Calculated properties

diamond cubic elemental silicon, interstitial Mo atom | HSE (remark: a lower state may be missing; less sure for a partly filled d or f shell; this method missed its lab check) | E(+1/0) - E_VBM: 0.31 eV | E_CBM - E(+1/0): 0.83 eV [experimental value: Si (Fd-3m): defect level above the valence band 0.28 eV (for Mo, donor, interstitial, activation energy), defect level above the valence band 0.28 eV (for Mo, donor, interstitial)]
wurtzite aluminium nitride, Fe at the Al position | DD-RSH-CAM (remark: less sure for a partly filled d or f shell; this method missed its lab check) | E(+1/0) - E_VBM: 0.58 eV | E_CBM - E(+1/0): 5.81 eV | E(0/−1) - E_VBM: 4.20 eV | E_CBM - E(0/−1): 2.20 eV [experimental value: AlN (P63mc): defect level above the valence band 3 eV (for Fe, acceptor, (-/0), Al site, photoluminescence excitation spectroscopy), defect level above the valence band 3 eV (polycrystal, for Fe, acceptor, (-/0) transition, Al site, PL excitation spectroscopy)]
cubic diamond (carbon), interstitial Au atom | r²SCAN with HSE06 band edges (remark: a lower state may be missing; not converged with the cell's size; spin-orbit coupling matters here, and is left out; less sure for a partly filled d or f shell; an unsure finite-size correction; the host's gap may be too narrow; the guest may have taken a host atom's site) | E(+2/+1) - E_VBM: 0.43 eV | E_CBM - E(+2/+1): 4.87 eV
a-SiO₂ with one OH per six Si and one extra Mg atom, mean over cells' lowest sites | r²SCAN (remark: not checked against measurements; the glass is a bond-switching model) | E(+2/0) - E_VBM: 3.30 eV